Within MS1, ordered SrCaMg0.5Cd0.5AsSb (Cm) is found to have an effective mass of electrons of 0.17 mₑ.

Within r2SCAN, NbOsSb (F-43m) is found to have an effective mass of electrons of 0.30 mₑ.

Within HSE06, SnZrI4Cl2 (P-1) is found to have an effective mass of electrons of 0.39 mₑ.

MgZnSn2O6 (R3) was studied in PBEsol, where its effective mass of electrons equals 0.24 mₑ.

Mg3Zn3S2Te2Se2 (Cm) was studied in vdW-DF2, where its effective mass of electrons equals 0.13 mₑ.

Within PBEsol, ordered CdBeSe0.5Te1.5 (P3m1) is found to have an effective mass of electrons of 0.13 mₑ.

BeCdSSe (Pmm2) was studied in vdW-DF3-opt1, where its effective mass of electrons equals 0.19 mₑ.

Within MS2, ordered Sr0.5Ca0.5O (I4_1/amd) is found to have an effective mass of electrons of 0.54 mₑ.

Al3As2N (Cmc2_1) was studied in PBEsol (remark: doubtful), where its effective mass of electrons equals 0.33 mₑ.

Within HSE06, Ba2La2O2Se2S (C2/m) is found to have an effective mass of electrons of 0.64 mₑ.

W3MoS4O4 (Pm) was studied in rVV10, where its effective mass of electrons equals 0.66 mₑ.

Within HSE06, Cu2CoI4 (I-42m) is found to have an effective mass of electrons of 2.53 mₑ.

Rb4HClBr2 (P2/m) was studied in SCAN+rVV10 (remark: doubtful), where its effective mass of electrons equals 0.92 mₑ.

YAgSeTe (R-3m) was studied in r2SCAN (remark: doubtful), where its effective mass of electrons equals 0.61 mₑ.

Cs2AgRhH6 (P-3m1) was studied in HISS, where its effective mass of electrons equals 1.03 mₑ.

Cs4ZnSb2 (R-3m) was studied in r2SCAN, where its effective mass of electrons equals 0.29 mₑ.

CaMnS2O8 (C2/m) was studied in r2SCAN, where its effective mass of electrons equals 2.14 mₑ.

BaAsBS4 (C2/m) was studied in EV93, where its effective mass of electrons equals 0.82 mₑ.

CdZn2SeTe2 (P3m1) was studied in TM, where its effective mass of electrons equals 0.10 mₑ.

ordered GaSb0.2As0.8 (I-4) was studied in MGGAC (remark: doubtful), where its effective mass of electrons equals 0.09 mₑ.

Within r2SCAN, Sr2TeH2 (I4/mmm) (remark: doubtful) is found to have an effective mass of electrons of 0.42 mₑ.

LaLuTa2O8 (C2) was studied in mTASK (remark: doubtful), where its effective mass of electrons equals 1.55 mₑ.

Within r2SCAN, Mg2Hg2Se3Te (P3m1) is found to have an effective mass of electrons of 0.06 mₑ.

Within vdW-DF-C09, ordered GaAlTe1.5Se1.5 (Cm) is found to have an effective mass of electrons of 0.33 mₑ.